Simulation summary

compound  symmetry  theory  result
tetragonal Ta5Nb4Pt  P4/mmm  r²SCAN  plasma frequency 5.80 eV; rms Fermi velocity 4.64 ×10⁵ m/s; resistivity times mean free path 7.36 ×10⁻¹⁶ Ω m²; lowest plasma frequency 4.47 eV; highest plasma frequency 6.36 eV; resistivity times mean free path along best axis 6.08 ×10⁻¹⁶ Ω m²
orthorhombic MgRuZn  Imma  r²SCAN  colour CIELAB (L*) 80; colour CIELAB (a*) -3; colour CIELAB (b*) 6; colour CIELAB (C*) 7
cubic FrTaN2  Fd-3m  r²SCAN  formation energy -1.1 eV/atom
orthorhombic Pd2As  Cmc2_1  r²SCAN  interband ε2 (0.5 eV) 89; interband ε2 (0.75 eV) 57; interband ε2 (1 eV) 43; interband ε2 (1.25 eV) 40; interband ε2 (1.5 eV) 30; interband ε2 (2 eV) 20
monoclinic Cs2CaSn2S4  C2/m  r²SCAN+rVV10  formation energy -1.3 eV/atom
Cd4TeS3  R3m  r²SCAN+rVV10  bulk modulus 56 GPa
hexagonal PdAs  P6_3/mmc  r²SCAN  formation energy -0.3 eV/atom
ThRh2Si2  I4/mmm  r²SCAN  electrons per atom (filled shells, Th 6d) 2.8; band centre from the Fermi level (filled shells, Th 6d) -3.08 eV; electrons per atom (filled shells, Th 5f) 0.5; band centre from the Fermi level (filled shells, Th 5f) -2.32 eV; electrons per atom (filled shells, Rh 4d) 8.3; band centre from the Fermi level (filled shells, Rh 4d) -3.42 eV
hexagonal Ba2LaAg6  P6/mmm  r²SCAN  width of hyperbolic range 0.00 eV; mean interband ε2 from 800 to 2500 nm 26
orthorhombic C5H4O3N2  Cmc2_1  r²SCAN+rVV10 shifted to the HSE06 gap  refractive index at long wavelengths 1.79; electronic permittivity 3.21; refractive index at 589 nm 1.84; birefringence at long wavelengths 0.562; birefringence at 589 nm 0.626; Abbe number 24
triclinic V2O3(OH)3  P-1  HSE  theoretical band gap 1.4 eV
monoclinic Cs2Au2Hg  C2/c  HSE  theoretical least direct gap 0.32 eV; theoretical band gap with spin-orbit coupling 0.13 eV; theoretical least direct gap with spin-orbit coupling 0.32 eV
Sr3Pd4In4  Immm  r²SCAN  permittivity at 633 nm (ε1) -8.1; permittivity at 633 nm (ε2) 11
trigonal K2Pb2Ge2O7  P-3  r²SCAN  mean electron effective mass 0.59 m_e
orthorhombic TaNbBeB  Amm2  r²SCAN  reflectance (450 nm) 45 %; reflectance (550 nm) 49 %; reflectance (633 nm) 51 %; reflectance (650 nm) 50 %
monoclinic Rb2Li2PaSe4  C2/m  r²SCAN+rVV10 shifted to the HSE06 gap  refractive index at long wavelengths 2.09; electronic permittivity 4.38; refractive index at 589 nm 2.18; birefringence at long wavelengths 0.087; birefringence at 589 nm 0.105; onset of direct absorption at 1 per μm 2.67 eV
monoclinic Ga2(SO4)(TeO3)(OH)2  P2_1/m  r²SCAN+rVV10  bulk over shear modulus 1.95; longitudinal sound speed 4.80 km/s; transverse sound speed 2.65 km/s; mean sound speed 2.95 km/s; Debye temperature 393 K; minimum lattice thermal conductivity 1.1 W/(m K)
rhombohedral Zn3InAlSe6  R3  r²SCAN+rVV10  mean electron effective mass 0.19 m_e
tetragonal YSc4Ag5  P4/mmm  r²SCAN  colour CIELAB (L*) 68; colour CIELAB (a*) 7; colour CIELAB (b*) 2; colour CIELAB (C*) 7
monoclinic Sr2Ru2Ga3  C2/m  r²SCAN  elastic constant (C44) 76.2 GPa; elastic constant (C55) 32.8 GPa; elastic constant (C66) 24.2 GPa; elastic constant (C15) -8.8 GPa; elastic constant (C25) 16.9 GPa; elastic constant (C35) 21.7 GPa
trigonal LaGaGe  P3m1  r²SCAN  permittivity at 633 nm (ε1) 7.4; permittivity at 633 nm (ε2) 18
monoclinic Ti3Fe4As4  Pm  r²SCAN  nearest neighbours (Fe–As) 2.37 Å; nearest neighbours (Ti–As) 2.54 Å
Rb2CeAcSe4  P2/m  r²SCAN+rVV10 shifted to the HSE06 gap  refractive index at 589 nm (perpendicular to the ab plane) 2.02; refractive index at 589 nm (along b) 2.12; refractive index at 589 nm (along a) 2.12
orthorhombic MgGaAlS4  Imma  r²SCAN  electrons per atom (filled shells, Ga 4s) 1.0; band centre from the valence band top (filled shells, Ga 4s) -7.69 eV; electrons per atom (filled shells, Ga 4p) 1.6; electrons per atom (filled shells, Al 3p) 1.7; electrons per atom (filled shells, S 3p) 4.9; band centre from the valence band top (filled shells, S 3p) -2.44 eV
rhombohedral Cs4KLiFe2F12  R-3m  HSE  sizes of the largest moments within atomic spheres (Fe) 4.09 μB
monoclinic K2Cr2PuS6  C2/m  r²SCAN  site moments (Cr) 2.77 μB; site moments (Pu) 4.24 μB
ScCo4Ga8  I4/mmm  r²SCAN with spin–orbit coupling  orbital moments (spins along c, Co) 0.047 μB; orbital moments (spins along a, Co) 0.046 μB
NaGaCl3  P21/c  r²SCAN+rVV10  theoretical band gap 4.5 eV
trigonal Sr4FeRh2O9  P321  r²SCAN+U  net magnetic moment 0.1 μB/atom
orthorhombic AgNpZrS4  Imma  HSE  theoretical least direct gap 0.49 eV
triclinic C16H20O3  P-1  r²SCAN+rVV10  mean Bader basin volume (C) 9.4 Å³; mean Bader basin volume (H) 6.4 Å³; mean Bader basin volume (O) 15.4 Å³
triclinic C18H20Br2N4O6  P-1  r²SCAN+rVV10  mean electron effective mass 6.60 m_e